Calculated properties

r²SCAN gives the N–vacancy complex (N_i–Va_Al) in cubic PdAl (P2_13) (remark: another form may be the real one) a relaxation volume in a 216-site supercell of 0.4 Å^3, a shortest defect–Al distance of 1.89 Å, a N defect to vacant-site-center distance of 1.72 Å and a net atomic charge of the N defect atom from Bader analysis of -1.65 e.

HSE06 gives Ni on Mg's site in MgO (Fm-3m) (in its lowest form at each charge) (remark: not checked against measurements) an Ω_rel at q = 0 of -0.6 Å^3.

DD-r2SCAN gives the Hf–H complex (Hf_La–H_i) in A-type lanthana (ground-state structure at each charge state q) (remark: not checked against measurements) an Ω_rel for q = +2 with E_F at the valence-band maximum of 2.5 Å^3, a relaxation volume of the defect with charge +2, electron chemical potential at the CBM of 3.5 Å^3, a gradient of formation energy against tensile biaxial strain, (001) plane, charge +2, p-type limit (E_F at VBM) of 103 meV/%, a lowest slope of formation energy vs. tensile strain among defect orientations, uniaxial stress along [100], charge +2, Fermi level at the valence band maximum of -23 meV/% and a formation energy change per unit tensile strain under [100] uniaxial stress, highest value over orientations, q = +2, E_F at the valence band maximum of 41 meV/%.

HSE06 gives Nb on Zr's site next to interstitial H in monoclinic ZrO2 (P21/c) (in its lowest form at each charge) (remark: not checked against measurements) an Ω_rel for q = -1 with E_F at the valence-band maximum of -0.2 Å^3 and a relaxation volume of the defect with charge -1, electron chemical potential at the CBM of 0.3 Å^3.

DD-r2SCAN predicts that the P–vacancy complex (P_Si–Va_Si) in zircon (ZrSiO4) (ground-state structure at each charge state q) (remark: not checked against measurements) has an Ω_rel for q = -3 with E_F at the valence-band maximum of 10.5 Å^3, a relaxation volume of the defect with charge -3, electron chemical potential at the CBM of -2.4 Å^3, a gradient of formation energy against tensile biaxial strain, (001) plane, charge -3, p-type limit (E_F at VBM) of -157 meV/%, a lowest slope of formation energy vs. tensile strain among defect orientations, uniaxial stress along [100], charge -3, Fermi level at the valence band maximum of -76 meV/% and a formation energy change per unit tensile strain under [100] uniaxial stress, highest value over orientations, q = -3, E_F at the valence band maximum of -73 meV/%.

r²SCAN gives Li on Ga's site next to Sn on Ga's site in β-Ga2O3 (C2/m) (in its lowest form at each charge) (remark: not checked against measurements) an Ω_rel for q = -1 with E_F at the valence-band maximum of 8.4 Å^3, a relaxation volume of the defect with charge -1, electron chemical potential at the CBM of 1.2 Å^3, a gradient of formation energy against tensile biaxial strain, (001) plane, charge -1, p-type limit (E_F at VBM) of -122 meV/% and a strain derivative of the defect formation energy under uniaxial tension along [100], charge state -1, Fermi level at the VBM of -30 meV/%.

r²SCAN predicts that the O–vacancy complex (O_i–Va_Al) in cubic Al3Zr (zirconium trialuminide) (Pm-3m) (remark: probably only metastable against splitting into two defects) has a relaxation volume in a 216-site supercell of 5.6 Å^3, a shortest defect–Al distance of 1.78 Å, an O defect to vacant-site-center distance of 1.59 Å and a net atomic charge of the O defect atom from Bader analysis of -1.72 e.

DD-r2SCAN predicts that the Mg–vacancy complex (Mg_Al–Va_Al) in rhombohedral perovskite LAO (ground-state structure at each charge state q) (remark: rough, as the host's stress is far from linear; the pair may not be bound; not checked against measurements) has an Ω_rel for q = -4 with E_F at the valence-band maximum of 17.3 Å^3, a relaxation volume of the defect with charge -4, electron chemical potential at the CBM of 22.7 Å^3, a gradient of formation energy against tensile biaxial strain, (001) plane, charge -4, p-type limit (E_F at VBM) of -337 meV/%, a lowest slope of formation energy vs. tensile strain among defect orientations, uniaxial stress along [100], charge -4, Fermi level at the valence band maximum of -107 meV/% and a formation energy change per unit tensile strain under [100] uniaxial stress, highest value over orientations, q = -4, E_F at the valence band maximum of -65 meV/%.

DD-r2SCAN predicts that a Mn atom occupying an Al lattice site (Mn_Al) in B3 aluminum arsenide (ground-state structure at each charge state q) (remark: not checked against measurements) has an Ω_rel at q = 0 of 3.7 Å^3, a biaxial strain coefficient of the formation energy, (001) plane, tensile strain positive, charge state q = 0 of -19 meV/%, a rate of change of the formation energy with uniaxial-stress tensile strain along [110], q = 0, lowest value over orientations of -31 meV/% and a dE_f/dε for uniaxial stress ∥ [110] (ε > 0 in tension, q = 0, max. over orientations) of 13 meV/%.

DD-r2SCAN predicts that the Al–Ta complex (Al_Sn–Ta_Sn) in rutile stannic oxide (P4_2/mnm) (ground-state structure at each charge state q) (remark: not checked against measurements) has an Ω_rel at q = 0 of -9.3 Å^3, a biaxial strain coefficient of the formation energy, (001) plane, tensile strain positive, charge state q = 0 of 108 meV/% and a strain derivative of the defect formation energy under uniaxial tension along [100], charge state 0 of 22 meV/%.

DD-r2SCAN predicts that the Al–Be complex (Al_C–Be_C) in diamond (carbon) (ground-state structure at each charge state q) has an Ω_rel at q = 0 of 9.5 Å^3, a biaxial strain coefficient of the defect formation energy ((001) plane, tensile positive), lowest value over all orientations, charge state 0 of -545 meV/%, a (dE_f/dε_∥)_max over orientations, (001) biaxial strain, tension positive, q = 0 of -470 meV/%, a rate of change of the formation energy with uniaxial-stress tensile strain along [110], q = 0, lowest value over orientations of -390 meV/% and a dE_f/dε for uniaxial stress ∥ [110] (ε > 0 in tension, q = 0, max. over orientations) of -149 meV/%.

r²SCAN gives the Ca interstitial (Ca_i) in zincblende indium(III) phosphide (in the lowest-lying minimum on its diffusion path) (remark: a rival form or path lies close; this method missed its lab check) an Ω_rel for q = +2 with E_F at the valence-band maximum of 30.1 Å^3 and a relaxation volume of the defect with charge +2, electron chemical potential at the CBM of 57.5 Å^3.

r²SCAN predicts that Ge on Al's site next to Ge on Al's site in α-Al2O3 (R-3c) (in its lowest form at each charge) (remark: the pair may not be bound; not checked against measurements) has an Ω_rel for q = +2 with E_F at the valence-band maximum of 4.4 Å^3, a relaxation volume of the defect with charge +2, electron chemical potential at the CBM of 20.3 Å^3, a gradient of formation energy against tensile biaxial strain, (001) plane, charge +2, p-type limit (E_F at VBM) of 52 meV/%, a lowest slope of formation energy vs. tensile strain among defect orientations, uniaxial stress along [100], charge +2, Fermi level at the valence band maximum of 18 meV/% and a formation energy change per unit tensile strain under [100] uniaxial stress, highest value over orientations, q = +2, E_F at the valence band maximum of 19 meV/%.

RPBE predicts that Ge at a substitutional site (Ge_Fe) in bcc iron (Im-3m) (remark: this method missed its lab check) has a defect relaxation volume of 5.0 Å^3, a formation energy sensitivity to equibiaxial tensile strain in the (110) plane, ∂E_form/∂ε of -62 meV/% and a strain derivative of the defect formation energy under uniaxial tension along [100] of -16 meV/%.

HSE06 gives the Ti–Zr complex (Ti_Al–Zr_Al) in wurtzite aluminum nitride (P6_3mc) (ground-state structure at each charge state q) (remark: the spin is unsure; not checked against measurements) an Ω_rel for q = -1 with E_F at the valence-band maximum of 14.0 Å^3, a relaxation volume of the defect with charge -1, electron chemical potential at the CBM of 7.0 Å^3, a gradient of formation energy against tensile biaxial strain, (001) plane, charge -1, p-type limit (E_F at VBM) of -547 meV/%, a lowest slope of formation energy vs. tensile strain among defect orientations, uniaxial stress along [100], charge -1, Fermi level at the valence band maximum of -214 meV/% and a formation energy change per unit tensile strain under [100] uniaxial stress, highest value over orientations, q = -1, E_F at the valence band maximum of -184 meV/%.

r²SCAN predicts that the Be interstitial (Be_i) in C-type yttria (in the lowest-lying minimum on its diffusion path) (remark: a rival form or path lies close; not checked against measurements) has an Ω_rel for q = +2 with E_F at the valence-band maximum of 7.5 Å^3 and a relaxation volume of the defect with charge +2, electron chemical potential at the CBM of 16.2 Å^3.

HSE06 gives Si on C's site next to interstitial H in 4H-SiC (P63mc) (in its lowest form at each charge) (remark: not checked against measurements) an Ω_rel for q = +1 with E_F at the valence-band maximum of 15.7 Å^3, a relaxation volume of the defect with charge +1, electron chemical potential at the CBM of 16.0 Å^3, a gradient of formation energy against tensile biaxial strain, (001) plane, charge +1, p-type limit (E_F at VBM) of -427 meV/%, a lowest slope of formation energy vs. tensile strain among defect orientations, uniaxial stress along [100], charge +1, Fermi level at the valence band maximum of -172 meV/% and a formation energy change per unit tensile strain under [100] uniaxial stress, highest value over orientations, q = +1, E_F at the valence band maximum of -167 meV/%.

HSEsol gives the F–Sc complex (F_O–Sc_Hf) in m-hafnia (ground-state structure at each charge state q) (remark: not checked against measurements) an Ω_rel for q = -1 with E_F at the valence-band maximum of 4.3 Å^3 and a relaxation volume of the defect with charge -1, electron chemical potential at the CBM of 2.5 Å^3.

r²SCAN gives the rearranged defect that replaces one Pd with C in orthorhombic PdSi (palladium monosilicide) (Pnma) a relaxation volume in a 192-site supercell of -0.2 Å^3, a shortest defect–Si distance of 1.85 Å and a net atomic charge of the C defect atom from Bader analysis of -2.85 e.

DD-r2SCAN predicts that a Nb atom occupying a Ge lattice site (Nb_Ge) in argutite (germania) (ground-state structure at each charge state q) (remark: not checked against measurements) has an Ω_rel for q = +1 with E_F at the valence-band maximum of 7.4 Å^3, a relaxation volume of the defect with charge +1, electron chemical potential at the CBM of 15.7 Å^3, a gradient of formation energy against tensile biaxial strain, (001) plane, charge +1, p-type limit (E_F at VBM) of -135 meV/% and a strain derivative of the defect formation energy under uniaxial tension along [100], charge state +1, Fermi level at the VBM of -35 meV/%.

DD-r2SCAN gives the vacancy–H complex (Va_Ga–H_i) in cubic gallium antimonide (ground-state structure at each charge state q) (remark: not checked against measurements) an Ω_rel for q = -1 with E_F at the valence-band maximum of -11.5 Å^3, a relaxation volume of the defect with charge -1, electron chemical potential at the CBM of -34.7 Å^3, a minimum dE_f/dε over defect orientations for biaxial tensile strain in the (001) plane, q = -1, E_F at the VBM of 20 meV/%, a largest (most positive) strain derivative of the formation energy among defect orientations, (001) biaxial tension, charge state -1, Fermi level at the valence band maximum of 58 meV/%, a lowest slope of formation energy vs. tensile strain among defect orientations, uniaxial stress along [110], charge -1, Fermi level at the valence band maximum of -6 meV/% and a formation energy change per unit tensile strain under [110] uniaxial stress, highest value over orientations, q = -1, E_F at the valence band maximum of 48 meV/%.

HSE06 predicts that C on O's site next to Ti on Hf's site in HfZrO4 (Pc) (an ordered alloy, in its lowest form at each charge) (remark: not checked against measurements) has an Ω_rel for q = +2 with E_F at the valence-band maximum of 0.0 Å^3, a relaxation volume of the defect with charge +2, electron chemical potential at the CBM of 3.5 Å^3, a gradient of formation energy against tensile biaxial strain, (001) plane, charge +2, p-type limit (E_F at VBM) of 2 meV/% and a strain derivative of the defect formation energy under uniaxial tension along [100], charge state +2, Fermi level at the VBM of 10 meV/%.

DD-r2SCAN gives the Ca–Li complex (Ca_Ga–Li_i) in wurtzite gallium(III) nitride (P6_3mc) (ground-state structure at each charge state q) (remark: not checked against measurements) an Ω_rel for q = +1 with E_F at the valence-band maximum of 14.5 Å^3, a relaxation volume of the defect with charge +1, electron chemical potential at the CBM of 20.5 Å^3, a gradient of formation energy against tensile biaxial strain, (001) plane, charge +1, p-type limit (E_F at VBM) of -371 meV/%, a lowest slope of formation energy vs. tensile strain among defect orientations, uniaxial stress along [100], charge +1, Fermi level at the valence band maximum of -136 meV/% and a formation energy change per unit tensile strain under [100] uniaxial stress, highest value over orientations, q = +1, E_F at the valence band maximum of -103 meV/%.

r²SCAN gives B on Si's site next to Ti on Si's site in beta-Si3N4 (P63/m) (in its lowest form at each charge) (remark: the pair may not be bound; not checked against measurements) an Ω_rel for q = -2 with E_F at the valence-band maximum of 2.8 Å^3 and a relaxation volume of the defect with charge -2, electron chemical potential at the CBM of -1.8 Å^3.